With r²SCAN, we obtain for ZnNb6Te8 in P-3 a wavelength (dip in reflectance) of 480 nm and a reflectance (dip in reflectance) of 41 %.
With r²SCAN, we obtain for Ni4Zn5 in I4/mmm a wavelength (dip in reflectance) of 400 nm and a reflectance (dip in reflectance) of 43 %.
With r²SCAN+rVV10, we obtain for SrCoSi in P4/nmm a wavelength (dip in reflectance) of 430 nm and a reflectance (dip in reflectance) of 28 %.
With r²SCAN, we obtain for LiLaGe2 in Pnma a wavelength (dip in reflectance) of 720 nm and a reflectance (dip in reflectance) of 42 %.
Calculations on HfV4Mo5 in P4/mmm with r²SCAN yield a wavelength (dip in reflectance) of 430 nm and a reflectance (dip in reflectance) of 54 %.
Calculations on Sc3Te2Se in C2/m with r²SCAN yield a wavelength (dip in reflectance) of 540 nm and a reflectance (dip in reflectance) of 19 %.
With r²SCAN, we obtain for LaNi2P2 in I4/mmm a wavelength (dip in reflectance) of 530 nm and a reflectance (dip in reflectance) of 37 %.
Calculations on CaRuAl4Si2 in P4/mmm with r²SCAN yield a wavelength (dip in reflectance) of 440 nm and a reflectance (dip in reflectance) of 46 %.
With r²SCAN, we obtain for TaVMoFe in F-43m a wavelength (dip in reflectance) of 490 nm and a reflectance (dip in reflectance) of 54 %.
With r²SCAN, we obtain for Sr2NiAgSn4 in Amm2 a wavelength (dip in reflectance) of 650 nm and a reflectance (dip in reflectance) of 43 %.
With r²SCAN, we obtain for Y3TaRu4 in P4/mmm a wavelength (dip in reflectance) of 440 nm and a reflectance (dip in reflectance) of 43 %.
Calculations on BaCu4S4 in I4/m with r²SCAN yield a wavelength (dip in reflectance) of 640 nm and a reflectance (dip in reflectance) of 6 %.
With r²SCAN, we obtain for Yb3GaC in Pm-3m a wavelength (dip in reflectance) of 720 nm and a reflectance (dip in reflectance) of 32 %.
Calculations on EuCuOSe in P4/nmm with r²SCAN yield a wavelength (dip in reflectance) of 530 nm and a reflectance (dip in reflectance) of 15 %.
Calculations on rock-salt EuTe in Fm-3m with r²SCAN+rVV10 yield a wavelength (dip in reflectance) of 740 nm and a reflectance (dip in reflectance) of 18 %.
Calculations on ScRu2Ga2 in P4/mbm with r²SCAN yield a wavelength (dip in reflectance) of 410 nm and a reflectance (dip in reflectance) of 38 %.
Calculations on SbTe2 in Cmce with r²SCAN+rVV10 yield a wavelength (dip in reflectance) of 420 nm and a reflectance (dip in reflectance) of 57 %.
Calculations on Co2As in Fm-3m with r²SCAN yield a wavelength (dip in reflectance) of 430 nm and a reflectance (dip in reflectance) of 43 %.
Calculations on Ba2SrLaO4 in P2/m with r²SCAN yield a wavelength (dip in reflectance) of 550 nm and a reflectance (dip in reflectance) of 2 %.
Calculations on La4RhPt in P2_1/m with r²SCAN yield a wavelength (dip in reflectance) of 390 nm and a reflectance (dip in reflectance) of 43 %.
With r²SCAN+rVV10, we obtain for La6AsSe3S2 in C2/m a wavelength (dip in reflectance) of 590 nm and a reflectance (dip in reflectance) of 11 %.
Calculations on Ag3F4 in I4/mmm with r²SCAN yield a wavelength (dip in reflectance) of 620 nm and a reflectance (dip in reflectance) of 0.0 %.
With r²SCAN, we obtain for La3Pt6Zn2 in Im-3m a wavelength (dip in reflectance) of 430 nm and a reflectance (dip in reflectance) of 43 %.
With r²SCAN, we obtain for Sc2Mg3Al3 in P-6m2 a wavelength (dip in reflectance) of 420 nm and a reflectance (dip in reflectance) of 50 %.